Calculated properties

Within r2SCAN, BaRhIrO6 (P312) (at 300 K) is found to have an a-axis κ_ph within one 100 nm crystallite of 4.5 W/m-K, a phonon thermal conductivity in the b direction inside one 100 nm grain of 4.5 W/m-K and a lattice thermal conductivity along the c axis within a single 100 nm grain of 1.6 W/m-K.